Task: estimate the LDA result for hexagonal AlN (layered, basal planes fixed flat) with site occupancies of 4.17% Mg (cation) and 4.17% O (anion) (stress-free, one quasi-random Al46Mg2N46O2 cell) (remark: not checked against measurements).
Answer: a-axis lattice constant 3.283 Å and lattice constant c 4.112 Å

Q: What does r2SCAN + SOC + Boltzmann transport with a constant mean free path give for orthorhombic NiScGe (Pnma, orthorhombic) (r2SCAN structure, axes b < a < c) (remark: the same calculation in r2SCAN missed its lab check; so anisotropic that a polycrystal's value can lie far from the mean)?
A: The Hall carrier concentration nH at 295 K (from the magnitude of the mean RH) is 2.16 ×10²² cm⁻³ and the ratio of Hall mobility to mean free path (in nm) at 295 K is 1.71 cm2/V·s.

Task: estimate the transition-state theory on optB88-vdW//r2SCAN+rVV10 (no better than guessing on published processes) result for the initial uptake of (cyclopentadienyl)trimethoxohafnium with no inhibitor on wurtzite CoO(0001) with 5.7 bridging OH per nm² (a model of cobalt's native oxide) versus amorphous SiO2 with 4.1 OH per nm² (precursor at 10 Pa) (remark: r2SCAN+rVV10 missed its lab check on sticking probabilities; first steps on ideal surfaces, not a film's selectivity; one patch of a glass that a learned potential made; the slab has a lower form; this approach missed its lab check on selectivity; this method nearly closes the oxide's gap).
Answer: log10 of the uptake rate on oxidised Co over that on SiO₂ at 150 °C 0.0, log10 of the uptake rate on oxidised Co over that on SiO₂ at 250 °C 0.0 and log10 of the uptake rate on oxidised Co over that on SiO₂ at 350 °C 0.1

Q: What does PBE0-D3(BJ)/SMD//B3LYP-D4 give for acid hydrolysis of the Si–N bond in the silicon nitride cluster model Si(NH₂)₂F-NHSiH₃ by H₃O⁺ in aqueous solution (6 further explicit waters, etchant at 1 mol/L, associative path) (remark: this method missed its lab check; in ωB97M-V/SMD it lies below a neighboring minimum, so is no barrier from that side)?
A: The Gibbs free energy change from the isolated reactants to the second transition state (involving 2 H transfers) at 25 °C is -22.6 kJ mol⁻¹ and the ΔG(TS5) vs. separated reactants (H transfer, 25 °C) is -50.1 kJ mol⁻¹.

Q: What does RPBE//rev-vdW-DF2 give for the reaction Ta(CH3)2(NH3)Cl2* → Ta(CH3)2(NH2)Cl2* + H* on N-terminated ε-TaN(10-11) (remark: further bonds break past the saddle)?
A: The ETS − EIS, with the adsorbed reactant as initial state is 1.06 eV.

Q: What does r2SCAN give for hexagonal Si₃N₄ (P6₃/m, hexagonal) (β-Si3N4-type structure, in shear on (10-10) along [-12-10], other stresses relaxed)?
A: The strain normal to the shear plane at 21% shear strain is -0.2 %, the strain normal to the shear plane at 24.5% shear strain is -0.2 %, the strain normal to the shear plane at 26.2% shear strain is -0.1 % and the strain normal to the shear plane at 26.7% shear strain is 0.0 %.

Q: What does r2SCAN+rVV10 give for BiMe3 adsorbed on hydroxylated α-Al2O3(0001), with 15.3 bridging OH per nm² (coverage 0.73 per nm², intact) (remark: not checked against measurements)?
A: The adsorbate binding energy Eb (more negative = stronger binding) is -0.51 eV.

Task: estimate the r2SCAN+rVV10 result for ZnMe2 adsorbed on hydroxylated β-Ga2O3(010), with 5.8 terminal OH and 5.8 bridging OH per nm² (coverage 0.73 per nm², intact) (remark: at best metastable, as a reacted form is lower in r2SCAN+rVV10).
Answer: energy cost of deforming the surface to its adsorbed geometry 0.21 eV, E(adsorbate in adsorbed geometry) − E(relaxed free adsorbate) 0.16 eV, interaction energy of the strained adsorbate and surface in the distortion/interaction analysis -1.17 eV and ΔEc,nl on adsorption (nonlocal dispersion term) -0.29 eV

Q: What does optB88-vdW//rev-vdW-DF2 give for surface decomposition of C₂H₅* to CH₃CH* + H* on the Al termination of Al₃Ti(110) (remark: the same calculation in rev-vdW-DF2 missed its lab check)?
A: The ETS − EIS, with the adsorbed reactant as initial state is 1.13 eV.

Q: What does transition-state theory on r2SCAN+rVV10 give for the reaction O-H* + MoOCl4 → O-MoOCl3* + HCl on amorphous SiO₂ surface bearing 4.1 OH groups per nm² (1.45 nm² cell, gas at 10 Pa) (remark: this method missed its lab check on sticking probabilities; one patch of a glass that a learned potential made; the slab has a lower form)?
A: The Arrhenius activation energy of the reaction from the adsorbed state at 250 °C is 0.40 eV, the log10 of the attempt frequency for reaction from the adsorbed state in s⁻¹ at 250 °C is 12.3, the log10 of the surface reaction rate constant relative to the adsorbed state, k in s⁻¹, T = 250 °C is 8.4, the log kb (base 10, backward reaction, s⁻¹) at 250 °C is 11.7 and the log10 of the reaction probability at 250 °C is -1.2.

Task: estimate the optB88-vdW//rev-vdW-DF2 result for AlClI₂* dissociation to AlI₂* + Cl* on the NiAl(110) surface exposing both Al and Ni (remark: the same calculation in rev-vdW-DF2 missed its lab check).
Answer: saddle-point energy with respect to the gaseous reactant -1.54 eV

Task: estimate the PBE0-D3(BJ)//ωB97X-D3(BJ) result for gaseous W(PH3) (name: (phosphine)tungsten) (remark: a ground state's spin is unsure; the neutral has a lower form).
Answer: electronic energy difference E(septet) − E(quintet) -0.25 eV

Q: What does ωB97M-V/SMD//B3LYP-D4 give for the aqueous cleavage of the Ti-N bond of Ti(OOH)(OH)2-NHTi(OH)3 (a cluster model of titanium nitride in peroxide) by HO2⁻ (keeping its O-O bond) (3 further explicit waters, etchant at 1 mol/L, a path on which the metal first binds the new group) (remark: this method missed its lab check; includes the metal's uptake of water; the metal may hold too few waters; forms with a further bridge, which can be much lower, were left out)?
A: The ΔGRC relative to isolated reactants (T = 25 °C) is -41.4 kJ mol⁻¹, the free energy of intermediate 1 (bond not yet cleaved, new ligand other than water bound to the metal) at 25 °C with respect to the separated reactants is -37.7 kJ mol⁻¹, the Gibbs free energy change from the isolated reactants to the second transition state (involving 2 H transfers) at 25 °C is -12.5 kJ mol⁻¹, the Gibbs energy of the 2nd intermediate with respect to the infinitely separated reactants at 25 °C (bond retained, new group other than water coordinated to the metal) is -52.4 kJ mol⁻¹, the third transition-state free energy at 25 °C for titanium–oxygen bond formation with hydrogen transfer, referenced to infinitely separated reactants is -41.2 kJ mol⁻¹ and the free energy of intermediate 3 with respect to the isolated reactants at 25 °C (bond not yet cleaved, metal bearing a new group other than water) is -69.2 kJ mol⁻¹.

Task: estimate the LAK on r2SCAN geometries result for an In atom (neighbours O at 2.02, 2.15, 2.17, 2.22 and 2.45 Å; H at 2.08 Å; nearest metal Ga at 2.97 Å; 2.08 Å from the defect) at interstitial H (charge 0; as H on metal; nearest metals Zn at 1.6 Å, In at 2.1 Å, Zn at 3.2 Å, In at 3.5 Å and Ga at 3.6 Å) in low-density amorphous InGaZnO₄ (4.75 g/cm³) (remark: a learned potential made the glass; the structure isn't a minimum in HSE06; this form is never the stable one in HSE06).
Answer: l = 0 component of the spin population in the atom's PAW augmentation sphere -0.008 electrons, atomic p spin population (PAW sphere) 0.000 electrons and l = 2 spin population in the atom's PAW augmentation sphere 0.015 electrons

Q: What does transition-state theory on rev-vdW-DF2//r2SCAN+rVV10 give for HfCl4 adsorbed on a full inhibitor layer of benzotriazole (bound by benzotriazole → C6H5N3*; 2.0 per nm²), less one molecule per cell, on pristine W(110) (1.48 nm² cell) (remark: not checked against measurements; with estimated vibrations)?
A: The Arrhenius activation energy for molecular desorption (250 °C) is 2.82 eV, the log10 of the rate coefficient for molecular desorption in s⁻¹ at 150 °C is -15.3, the log10 of the rate coefficient for molecular desorption in s⁻¹ at 250 °C is -8.8 and the log10 of the rate coefficient for molecular desorption in s⁻¹ at 350 °C is -4.5.

Task: estimate the r2SCAN result for W at the Σ13 (431)[-111] symmetric tilt grain boundary in bcc Mo (substituting for Mo, 3.95 solute atoms per nm²) (remark: the solute's site lies off the boundary plane).
Answer: minimum W-Mo internuclear distance 2.66 Å, minimum W-W distance 2.73 Å, Bader charge on the tungsten solute -0.15 e and increase in normal expansion over the pure, solute-free grain boundary 0.00 Å